Computed values

compound	symmetry	system	theory	result
CdZnSSe	Pmm2	-	r2SCAN	V/N 23.9 Å^3/atom
SnGe2N4	R3m	+2.4% shear strain between [1-100] and [11-20]	HSE06@PBE	computed smallest direct gap 2.104 eV
TiWSi4	F222	-	MACE-MPA-0 (machine-learned potential)	isotropic shear modulus μ (Hill approximation) 143.9 GPa; modulus of elasticity (Hill average) 353.0 GPa; isotropic Poisson ratio (VRH) 0.226; polycrystalline longitudinal elastic wave velocity vl 7.644 km s⁻¹; polycrystalline transverse sound velocity 4.546 km s⁻¹; Debye temperature ΘD from the average sound velocity 626.7 K
cubic SnOS	P213, no. 198	-	MACE-MPA-0 (machine-learned potential)	V/N 16.0 Å^3/atom
monoclinic NbTa5N3	Cm, no. 8	+2% biaxial strain parallel to (001)	MACE-MPA-0 (machine-learned potential)	V/N 13.9 Å^3/atom
monoclinic ZrHfGe2O8	Pm, no. 6	at the lattice parameters of HfZrTi2O8	PBE	average nearest-neighbor distance ⟨dNN⟩ 1.895 Å; average distance from the Ge site to its 5 nearest neighbors 1.880 Å
PbNb2O6	R3	+1% biaxial strain in the (0001) plane	PBEsol	total energy per atom referenced to zero strain 1.420 meV atom⁻¹; avg. in-plane stress (+ = tension) 2.066 GPa
trigonal Hg2CdSeTe2	P3m1, no. 156	-	Stillinger-Weber (force field)	bulk elastic modulus 46 GPa